Calculated properties

With r2SCAN + SOC, we obtain for FeCoPt3 (P2_1/m) an orbital moment μL of Fe for b-axis magnetisation of 0.087 μ_B, an iron orbital moment m_orb for the [1 0 0.61] spin direction of 0.071 μ_B and a cobalt orbital moment m_orb for the [1 0 0.61] spin direction of 0.051 μ_B.
With r2SCAN + SOC, we obtain for KMnVS3 (Cmcm) a manganese orbital moment m_orb for the [0.05 1 −0.01] spin direction of 0.008 μ_B, a manganese orbital moment m_orb for the [1 0 −0.27] spin direction of 0.007 μ_B and a vanadium orbital moment m_orb for the [1 0 −0.27] spin direction of -0.026 μ_B.
Calculations on SrMgCo2Ge2 (P-3m1) with r2SCAN + SOC yield a cobalt orbital moment m_orb for the [−0.08 −0.16 1] spin direction of 0.069 μ_B.
Calculations on Tl3CdMn2Cl9 (P-3m1) with r2SCAN + SOC yield an orbital magnetic moment of manganese with spins along c of 0.005 μ_B and a m_orb(Mn) for M ∥ a of 0.005 μ_B.
Calculations on Fe5RhPd4 (P4/mmm) with r2SCAN + SOC yield an orbital magnetic moment of rhodium with spins along c of 0.061 μ_B and a m_orb(Rh) for M ∥ a of 0.054 μ_B.
With r2SCAN + SOC, we obtain for YScMn2Si2 (P4mm) an orbital magnetic moment of manganese with spins along c of 0.009 μ_B and a m_orb(Mn) for M ∥ a of 0.014 μ_B.
Calculations on Mn2Pd6Cu (P4_2/mnm) with r2SCAN + SOC yield an orbital magnetic moment of manganese with spins along c of 0.018 μ_B and a m_orb(Mn) for M ∥ a of 0.016 μ_B.
Calculations on MnNi7As2Te2 (I4/mmm) with r2SCAN + SOC yield an orbital magnetic moment of manganese with spins along c of 0.017 μ_B and a m_orb(Mn) for M ∥ a of 0.014 μ_B.
With r2SCAN + SOC, we obtain for SrMnO2I (Cmcm) an orbital moment μL of Mn for b-axis magnetisation of -0.016 μ_B, an orbital magnetic moment of manganese with spins along c of 0.000 μ_B and an orbital magnetic moment of iodine with spins along c of 0.005 μ_B.
With r2SCAN + SOC, we obtain for NiPt2Ag (P4/mmm) an orbital magnetic moment of nickel with spins along c of 0.039 μ_B, an orbital magnetic moment of platinum with spins along c of 0.082 μ_B, a m_orb(Ni) for M ∥ a of 0.000 μ_B, a m_orb(Pt) for M ∥ a of 0.105 μ_B and a m_orb(Ag) for M ∥ a of -0.004 μ_B.
Calculations on Co2VGa (P4/mmm) with r2SCAN + SOC yield a m_orb(Co) for M ∥ a of 0.029 μ_B.
Calculations on Ni5SnTe2 (I4/mmm) with r2SCAN + SOC yield an orbital magnetic moment of tellurium with spins along c of 0.003 μ_B and a m_orb(Te) for M ∥ a of 0.001 μ_B.
Calculations on Zr3MnAl3Ge2 (P-62m) with r2SCAN + SOC yield a Mn orbital moment for magnetization along [210] of 0.020 μ_B, an orbital magnetic moment of zirconium with spins along c of -0.012 μ_B and an orbital magnetic moment of manganese with spins along c of 0.028 μ_B.
Calculations on FePt3Zn (C2/c) with r2SCAN + SOC yield an orbital moment μL of Fe for b-axis magnetisation of 0.083 μ_B and an iron orbital moment m_orb for the [1 0 0.53] spin direction of 0.053 μ_B.
Calculations on MnRuPtZn (F-43m) with r2SCAN + SOC yield a Mn orbital moment for magnetization along [1 −1 1] of 0.034 μ_B, a Ru orbital moment for magnetization along [1 −1 1] of -0.048 μ_B, a Pt orbital moment for magnetization along [1 −1 1] of 0.017 μ_B, a Mn orbital moment for magnetization along [110] of 0.037 μ_B and a Pt orbital moment for magnetization along [110] of 0.020 μ_B.
Calculations on MnPd9Sb2 (P4/mmm) with r2SCAN + SOC yield an orbital magnetic moment of manganese with spins along c of 0.014 μ_B and a m_orb(Mn) for M ∥ a of 0.015 μ_B.
With r2SCAN + SOC, we obtain for Zr2FeGe (P2_1/m) an iron orbital moment m_orb for the [1 0 0.31] spin direction of 0.054 μ_B and an orbital moment μL of Fe for b-axis magnetisation of 0.050 μ_B.
Calculations on MnPd3Zn12 (P4/mmm) with r2SCAN + SOC yield an orbital magnetic moment of manganese with spins along c of 0.015 μ_B and a m_orb(Mn) for M ∥ a of 0.011 μ_B.
Calculations on Fe3ZnGe (R-3m) with r2SCAN + SOC yield an orbital magnetic moment of iron with spins along c of 0.050 μ_B, an orbital magnetic moment of zinc with spins along c of -0.003 μ_B, a m_orb(Fe) for M ∥ a of 0.059 μ_B and a m_orb(Zn) for M ∥ a of -0.002 μ_B.
Calculations on Sc2CoAl3 (P63/mmc) with r2SCAN + SOC yield an orbital magnetic moment of scandium with spins along c of -0.006 μ_B, an orbital magnetic moment of cobalt with spins along c of 0.048 μ_B, a m_orb(Sc) for M ∥ a of -0.006 μ_B and a m_orb(Co) for M ∥ a of 0.034 μ_B.
Calculations on LiCrHfS4 (Imma) with r2SCAN + SOC yield an orbital moment μL of Cr for b-axis magnetisation of -0.018 μ_B and a m_orb(Cr) for M ∥ a of -0.017 μ_B.
Calculations on Zr3Fe (Immm) with r2SCAN + SOC yield an orbital magnetic moment of iron with spins along c of 0.039 μ_B and an orbital moment μL of Fe for b-axis magnetisation of 0.026 μ_B.
Calculations on FeRh4Zn2Ge (P4/mmm) with r2SCAN + SOC yield an orbital magnetic moment of iron with spins along c of 0.061 μ_B, an orbital magnetic moment of rhodium with spins along c of 0.012 μ_B, a m_orb(Fe) for M ∥ a of 0.056 μ_B and a m_orb(Rh) for M ∥ a of 0.013 μ_B.
Calculations on BaCrIO6 (P312) with r2SCAN + SOC yield an orbital magnetic moment of chromium with spins along c of -0.026 μ_B and a m_orb(Cr) for M ∥ a of -0.025 μ_B.
With r2SCAN + SOC, we obtain for YFeNiSi2 (I-4m2) an orbital magnetic moment of iron with spins along c of 0.035 μ_B and a Fe orbital moment for magnetization along [1 −1 0] of 0.047 μ_B.
Calculations on Fe5Ni6Ir (Immm) with r2SCAN + SOC yield an orbital magnetic moment of iridium with spins along c of 0.108 μ_B and an orbital moment μL of Ir for b-axis magnetisation of 0.101 μ_B.
With r2SCAN + SOC, we obtain for Ca2MnO4 (I4/mmm) an orbital magnetic moment of manganese with spins along c of -0.016 μ_B and a Mn orbital moment for magnetization along [1 −1 0] of -0.013 μ_B.
With r2SCAN + SOC, we obtain for Ni4Ir2Pt3 (C2/m) an iridium orbital moment m_orb for the [−0.08 0 1] spin direction of 0.042 μ_B and an iridium orbital moment m_orb for the [1 0 0.36] spin direction of 0.095 μ_B.
With r2SCAN + SOC, we obtain for Mn2FeGa (Fm-3m) an orbital magnetic moment of manganese with spins along c of 0.015 μ_B, an orbital magnetic moment of iron with spins along c of 0.039 μ_B, a m_orb(Mn) for M ∥ a of 0.009 μ_B and a m_orb(Fe) for M ∥ a of 0.043 μ_B.
Calculations on W2Fe3Ir4 (C2/m) with r2SCAN + SOC yield a tungsten orbital moment m_orb for the [1 0 0.29] spin direction of 0.008 μ_B and an orbital moment μL of W for b-axis magnetisation of -0.010 μ_B.
Calculations on CoPt5Cu4 (P4/mmm) with r2SCAN + SOC yield an orbital magnetic moment of cobalt with spins along c of 0.081 μ_B and a m_orb(Co) for M ∥ a of 0.040 μ_B.
Calculations on Na3LiNiRuO6 (C2) with r2SCAN + SOC yield a nickel orbital moment m_orb for the [0.54 0 1] spin direction of 0.051 μ_B, a ruthenium orbital moment m_orb for the [0.54 0 1] spin direction of -0.014 μ_B and an orbital moment μL of Ru for b-axis magnetisation of -0.007 μ_B.